| formula | space group | system | theory | remark | result |
|---|---|---|---|---|---|
| (C4H4N2)(C2I2) | #2 | - | r2SCAN+rVV10 | - | calculated least direct gap 2.61 eV |
| BaCdSbF (102) | #129 | - | r2SCAN+rVV10 | - | semilocal electron affinity 3.07 eV; semilocal ionisation energy 3.63 eV |
| chalcopyrite CuAlTe2 | - | - | r2SCANh | - | energy of formation -0.49 eV per atom |
| palmierite-type Ba3V2O8 | - | - | r²SCAN | - | electronic permittivity by r2SCAN 3.72 |
| TaPt3 | Pmmn | (001) surface | r²SCAN | - | work function 5.24 eV |
| Mn2CoB2 | #65 | - | r²SCAN | - | energy of formation -0.37 eV per atom |
| Zr2CoCuSn2 | P-4m2 | - | r²SCAN | - | calculated band gap 0.25 eV |
| chalcopyrite-type ZnSnSb2 | - | - | r2SCAN+rVV10 | - | elongation of the equilibrium shape 1.01; flatness of the equilibrium shape 1; share of the equilibrium shape on its main form of face 42 %; mean surface energy of the equilibrium shape 0.68 J/m²; formation energy of a 5 nm particle 0.079 eV per atom; sphericity of the equilibrium shape 0.97 |
| Ir3Si | #140 | - | the RPA on the rivals' mixture (on r2SCAN's orbitals) | - | energy above the rivals' mixture by the RPA 9 meV per atom |
| P4O7 (012) | #14 | - | r2SCAN+rVV10 | - | surface energy 0.17 J/m² |
| BiAsTeSe2 | #160 | - | HSE06 | without spin-orbit coupling | calculated band gap 0.51 eV |
| bunsenite (NiO) | - | (100)-oriented surface, slab: large | the study of adsorption in HSE06+D4 (starting from r2SCAN's structures) | - | adsorption energy of H by HSE06+D4 1.07 eV |
| Y4Fe3Al16 | #123 | - | r²SCAN | - | volume 17.8 Å³ per atom |
| C | #166 | - | r2SCAN+D4 | - | net moment 0.00 μB per atom |
| Ca2FeAlO5 | Ima2 | - | r2SCAN+U | - | calculated band gap 2.27 eV |
| Nb2Te | #12 | - | r2SCAN+D4 | - | volume 20.7 Å³ per atom |
| KBaPS4 | #62 | - | r2SCAN+rVV10 | - | shear modulus 10 GPa; Young's modulus 25 GPa |
| Mg2Pt5Si3 | #36 | - | r2SCAN+rVV10 | - | net moment 0.00 μB per atom |
| B1 HoSb | - | - | r²SCAN | - | density 8.15 g/cm³; energy above competing phases -307 meV/atom; states at Fermi level 0.11 per eV per atom |
| CaGe3 | #139 | - | r²SCAN | - | volume 20.8 Å³ per atom |
| SrZrP2 | #166 | - | r²SCAN | - | density 4.33 g/cm³; energy above competing phases -28 meV/atom; cohesive energy 5.00 eV/atom; states at Fermi level 0.10 per eV per atom |
| Lu7Bi8AlO32 | C2 | - | B3LYP | - | energy of formation -2.01 eV per atom |
| SnTe2 | #164 | - | r2SCAN+rVV10 | - | shear modulus 10 GPa; Young's modulus 25 GPa |
| L12 Pt3Pb | #221 | - | r²SCAN | - | density 19.19 g/cm³; energy above competing phases 37 meV/atom; cohesive energy 5.08 eV/atom; states at Fermi level 0.29 per eV per atom |
| ordered Hf0.5Zr0.5RuH3 | #225 | - | r²SCAN | - | volume 8.7 Å³ per atom |
| Zr3TaC2N2 | R-3m | - | r²SCAN | - | density 8.74 g/cm³; energy above competing phases -3 meV/atom; cohesive energy 7.66 eV/atom; states at Fermi level 0.29 per eV per atom |
| Tl3Co(NO2)6 | #202 | - | r2SCAN+rVV10 | - | bulk modulus 33 GPa |
| Zn2TaN3 | Cmc21 | interstitial S | the study of a defect (r2SCAN, against HSE06's band edges) | - | defect's formation energy in mid-gap, under the growth that favours it 4.85 eV; interstitial's formation energy in mid-gap, from its element 2.88 eV |
| β-SbBr3 (201) | - | - | r2SCAN+rVV10 | - | surface energy 0.15 J/m² |
| NiPt3Si4 | #11 | - | r²SCAN | - | volume 14.3 Å³ per atom |
| CaBi2Ta2O9 | Cmc21 | - | HSE06 (on a learned potential's structures, which DFT didn't relax again where its forces were small, with any size correction from that potential's own relaxations, and in HSE06's lattice) | here with no correction for the supercell's size | migration barrier for O by vacancies along the easiest path, by HSE06 0.47 eV |
| LuCuSn | #186 | - | r²SCAN | - | net moment 0.00 μB per atom |